Calculated properties

DFT-r2SCAN gives InGa5Sb3Bi2As (space group Pmm2) a mass per unit volume of 6.140 g/cc, a ⟨d_NN⟩ of 2.626 Å, a lattice parameter a of 4.379 Å, a unit-cell edge length b of 13.18 Å, a c-axis length of 6.191 Å and an average distance from As to its 4 nearest neighbors of 2.527 Å. DFT-r2SCAN gives Ni3PdRh8Ti4 (space group I4/mmm) a mass per unit volume of 10.01 g/cc, a ⟨d_NN⟩ of 2.614 Å, a lattice parameter a of 7.688 Å, a c-axis length of 7.284 Å, an average distance from Ni to its 12 nearest neighbors of 2.660 Å and an average distance from Pd to its 12 nearest neighbors of 2.705 Å. DFT-HSE06 gives MgZn3In4As4Se4 (space group R3m) a mass per unit volume of 5.090 g/cc, a ⟨d_NN⟩ of 2.527 Å, a lattice parameter a of 8.443 Å, a c-axis length of 20.53 Å, an average distance from Zn to its 4 nearest neighbors of 2.532 Å and an average distance from Mg to its 4 nearest neighbors of 2.599 Å. DFT-PBEsol predicts that Y8Au4MgInGa2 (space group P2/m) has a mass per unit volume of 7.926 g/cc, a ⟨d_NN⟩ of 3.003 Å, a lattice parameter a of 8.807 Å, a unit-cell edge length b of 5.076 Å, a c-axis length of 8.846 Å and a conventional unit cell angle β of 109.7 °. DFT-r2SCAN gives BiGaMg2N4 (space group Pmc2_1) a mass per unit volume of 5.873 g/cc, a ⟨d_NN⟩ of 2.020 Å, a lattice parameter a of 6.734 Å, a unit-cell edge length b of 5.911 Å, a c-axis length of 5.445 Å and an average distance from Bi to its 4 nearest neighbors of 2.138 Å. DFT-r2SCAN gives Cd5HgS2Se4 (space group P1) a mass per unit volume of 5.682 g/cc, a ⟨d_NN⟩ of 2.587 Å, a lattice parameter a of 7.421 Å, a unit-cell edge length b of 7.423 Å, a c-axis length of 7.424 Å and an average distance from Cd to its 4 nearest neighbors of 2.624 Å. DFT-PBEsol gives BFe6GaIn (space group P-6) a mass per unit volume of 8.197 g/cc, a ⟨d_NN⟩ of 2.260 Å, a lattice parameter a of 6.534 Å, a c-axis length of 2.906 Å, an average distance from Ga to its 9 nearest neighbors of 2.511 Å and an average distance from In to its 9 nearest neighbors of 2.640 Å. DFT-PBEsol gives CoFe4Ni4Pd5 (space group Pm) a mass per unit volume of 10.04 g/cc, a ⟨d_NN⟩ of 2.511 Å, a lattice parameter a of 4.523 Å, a unit-cell edge length b of 2.618 Å, a c-axis length of 14.74 Å and a conventional unit cell angle β of 96.11 °. DFT-HSE06 gives AgAu3Cd2O8 (space group P-1) a mass per unit volume of 9.814 g/cc, a ⟨d_NN⟩ of 2.045 Å, a lattice parameter a of 5.938 Å, a unit-cell edge length b of 5.949 Å, a c-axis length of 6.540 Å and an average distance from Ag to its 4 nearest neighbors of 1.997 Å. DFT-HSE06 gives BiCdSbSr2 (space group Cmc2_1) a mass per unit volume of 5.919 g/cc, a ⟨d_NN⟩ of 3.114 Å, a lattice parameter a of 4.835 Å, a unit-cell edge length b of 18.28 Å, a c-axis length of 7.851 Å and an average distance from Sb to its 2 nearest neighbors of 3.023 Å. DFT-r2SCAN gives As2PPd6Sn3Sr3 (space group Fmm2) a mass per unit volume of 7.421 g/cc, a ⟨d_NN⟩ of 2.688 Å, a lattice parameter a of 6.400 Å, a unit-cell edge length b of 19.24 Å, a c-axis length of 10.45 Å and an average distance from P to its 5 nearest neighbors of 2.468 Å. HSE06+D3 gives TiSe3 (space group P21/m) a mass per unit volume of 5.480 g/cc, a ⟨d_NN⟩ of 2.439 Å, a lattice parameter a of 5.271 Å, a unit-cell edge length b of 3.529 Å, a c-axis length of 9.359 Å and a conventional unit cell angle β of 97.45 °. r2SCAN+rVV10 predicts that NiPtSe4 (space group P1) has a mass per unit volume of 8.098 g/cc, a ⟨d_NN⟩ of 2.423 Å, a lattice parameter a of 8.098 Å, a unit-cell edge length b of 8.107 Å, a c-axis length of 8.851 Å and an average distance from Ni to its 6 nearest neighbors of 2.408 Å. DFT-r2SCAN predicts that PdPb2 (space group I4/mcm) has a mass per unit volume of 12.20 g/cc, a ⟨d_NN⟩ of 2.972 Å, a lattice parameter a of 6.936 Å, a c-axis length of 5.896 Å and an average distance from Pb to its 15 nearest neighbors of 3.434 Å. In the lab, it shows a = 6.849, c = 5.833 Å (CuAl2 type, X-ray diffraction). DFT-r2SCAN gives Ag4Al3Ba4GaMg4 (space group R3m) a mass per unit volume of 4.364 g/cc, a ⟨d_NN⟩ of 2.903 Å, a lattice parameter a of 9.510 Å, a c-axis length of 17.91 Å, an average distance from Ga to its 6 nearest neighbors of 2.868 Å and an average distance from Al to its 6 nearest neighbors of 2.838 Å. DFT-PBEsol gives PtTa3 (space group Pm-3n) a mass per unit volume of 18.05 g/cc, a ⟨d_NN⟩ of 2.645 Å, a lattice parameter a of 5.139 Å and an average distance from Ta to its 14 nearest neighbors of 2.986 Å. r2SCAN+D3(BJ) predicts that Nb2PdS4Se2 (space group C2/m) has a mass per unit volume of 5.304 g/cc, a ⟨d_NN⟩ of 2.425 Å, a lattice parameter a of 12.14 Å, a unit-cell edge length b of 3.301 Å, a c-axis length of 9.951 Å and a conventional unit cell angle β of 114.8 °. DFT-r2SCAN predicts that Cs2SnPbSe6 (space group P1) has a mass per unit volume of 4.805 g/cc, a ⟨d_NN⟩ of 2.774 Å, a lattice parameter a of 7.281 Å, a unit-cell edge length b of 7.552 Å, a c-axis length of 8.180 Å and an average distance from Sn to its 5 nearest neighbors of 2.646 Å. DFT-r2SCAN predicts that potassium trifluoroargentate(II) (space group Pm-3m) has a mass per unit volume of 4.218 g/cc, a ⟨d_NN⟩ of 2.336 Å, a lattice parameter a of 4.314 Å and an average distance from K to its 12 nearest neighbors of 3.051 Å. r2SCAN+rVV10 predicts that ordered Sb8Te0.5Se2.5 (space group P2/m) has a mass per unit volume of 6.283 g/cc, a ⟨d_NN⟩ of 2.894 Å, a lattice parameter a of 7.313 Å, a unit-cell edge length b of 4.240 Å, a c-axis length of 21.19 Å and a conventional unit cell angle β of 96.44 °. DFT-r2SCAN predicts that Tl3Sb2AsTe6 (space group C2/m) has a mass per unit volume of 7.089 g/cc, a ⟨d_NN⟩ of 3.078 Å, a lattice parameter a of 7.626 Å, a unit-cell edge length b of 13.19 Å, a c-axis length of 8.299 Å and a conventional unit cell angle β of 107.8 °. r2SCAN+D3(BJ) gives Al2S3SeTe (space group Cm) a mass per unit volume of 3.516 g/cc, a ⟨d_NN⟩ of 2.383 Å, a lattice parameter a of 12.79 Å, a unit-cell edge length b of 3.689 Å, a c-axis length of 8.833 Å and a conventional unit cell angle β of 126.0 °. DFT-r2SCAN gives CGe2SiSn (space group Cm) a mass per unit volume of 5.222 g/cc, a ⟨d_NN⟩ of 2.205 Å, a lattice parameter a of 12.46 Å, a unit-cell edge length b of 3.760 Å, a c-axis length of 9.430 Å and a conventional unit cell angle β of 118.9 °. r2SCAN+rVV10 gives Sc3BiSe4TeS (space group Cm) a mass per unit volume of 5.237 g/cc, a ⟨d_NN⟩ of 2.695 Å, a lattice parameter a of 19.21 Å, a unit-cell edge length b of 3.939 Å, a c-axis length of 6.912 Å and a conventional unit cell angle β of 96.46 °.